Crystal & Space group & System & Theory & Remark & Computed energy gap at the surface [eV] \\
\hline
Cd₂OSe(102) surface & I4̄2d, tetragonal & top layer Cd, then Cd₂O₂Se₂ & r2SCAN meta-GGA & - & 0.29 \\
CrAlSbO₆(110) surface & P4₂nm, tetragonal & top layer 3 O, then Al₂Cr₂Sb₂O₆ & r2SCAN+U & - & 0.43 \\
InPd₂Hf₂Sb(101) surface & I4̄2d, tetragonal & top layer a half-occupied layer of Pd, then HfSb & r2SCAN meta-GGA & - & 0.46 \\
MnOF₂(100) surface & P2₁/c, monoclinic & top layer a half-occupied layer of O, then a half-occupied layer of O and F & r2SCAN meta-GGA & - & 0.44 \\
wurtzite zinc selenide(112̄0) surface & - & top layer ZnSe, then ZnSe & r2SCAN meta-GGA & - & 1.92 \\
CuBS₂(101̄) surface & P2₁, monoclinic & top layer B, then S & r2SCAN meta-GGA & - & 1.20 \\
NdTiO3 & Pnma & (100) surface, ending in 2 O over Nd & r2SCAN+U & 4f levels left out & 0.99 \\
Sc₂Se₂S(131) surface & C2/m, monoclinic & top layer S, then Sc₄Se₄ & r2SCAN meta-GGA & - & 1.01 \\
wolframite-type magnesium molybdate(001) surface & - & top layer O, then O & r2SCAN meta-GGA & - & 2.78 \\
TaMnBa₂O₆(101) surface & I4/mmm, tetragonal & top layer a half-occupied layer of Mn, then BaO₂ & r2SCAN+U & - & 0.77 \\
Ge₃F₈(010) surface & P2₁/c, monoclinic & top layer 2 F, then GeF & r2SCAN+rVV10 & - & 4.78 \\
Sn₃TiO₈(010) surface & Immm, orthorhombic & top layer 2 O, then TiSn₃O₄ & r2SCAN meta-GGA & - & 1.30 \\